DFT results

With rev-vdW-DF2, we obtain for Sb on the Te site (SbTe) (site 4 of 4) in ordered W0.25Mo0.75Te2 [#187] (substituted fraction x = 1/24) a unit-cell parameter a of 3.540 Å, a length of lattice vector c of 27.85 Å, a doped-site bond distance d_avg, averaged over the 3 nearest neighbours of 2.749 Å and a volumetric strain based on volume per atom of -0.780 %. Calculations on the (100) lanthanum copper oxysulfide surface [#129] (slab thickness = 3.9 Å) with r²SCAN yield a mean nearest-neighbour distance of 2.280 Å, a slab thickness d between the centres of the outermost atoms of 2.674 Å and a shortest interatomic distance of 2.270 Å. With optB86b-vdW, we obtain for the (110) surface of FeAl [Pm-3m] (8.2 Å film) (remark: doubtful: it includes the strain energy of another functional's geometry) a surface energy per unit area of 2.32 J/m^2. With HSE06@PBE, we obtain for a (0001)-oriented surface of indium gallium oxide (InGaO3) [#148] (slab thickness = 18.8 Å) an ionization potential of 7.50 eV. Calculations on ordered Zr0.5Ti0.5Te2 [#10] with LDA (remark: doubtful: the k-mesh, or the interpolation on it, may be too coarse) yield a DOS within ~0.2 eV of E_F of 0.385 states/eV per atom. Calculations on the (100) ordered Hf0.5Zr0.5O2 surface [#59] (slab thickness = 5.3 Å) with LDA yield an ionization potential of 4.86 eV. Calculations on a neutral Nb vacancy (VNb) in tantalum niobium molybdenum silicide (TaNbMoSi6) [#3] (simulation box of 36 atoms) with LDA yield a DOS within ~0.4 eV of E_F of 0.305 states/eV per atom. With PET-OMat-S (machine-learned potential), we obtain for Ni2BaPAs [#107] an incompressibility of 68 GPa. With r²SCAN, we obtain for strontium titanium rhenium oxide (Sr2TiReO6) [#225] a DOS within ~0.4 eV of E_F of 0.210 states/eV per atom, a DOS spin polarization near E_F of 24.30 % and a maximum local spin moment of 1.830 μB. Calculations on palladium platinum aluminum germanide (Pd3PtAl3Ge) [#146] with r²SCAN (remark: doubtful: it includes the strain energy of another functional's geometry) yield a Pd4Al3Ge–Pt4Al3Ge mixing energy (R3 endmembers as reference) of -18.33 meV/atom. Calculations on the (11-20) wurtzite Si0.5Ge0.5 surface [#186] (11.9 Å thick hydrogen-passivated film) with HSE06 yield a calculated E_g of 1.81 eV. When Si0.5Ge0.5 (alloy, amorphous) is measured, the optical gap is 1.43 eV (film, hydrogenated a-Si,Ge:H, about 50 at.% Ge, magnetron sputtered, Tauc plot). With PBE, we obtain for the (100) surface of Pb3STe2 [I4/mmm] (4.5 Å film) (remark: doubtful: it includes the strain energy of another functional's geometry) a surface energy per unit area of 0.12 J/m^2.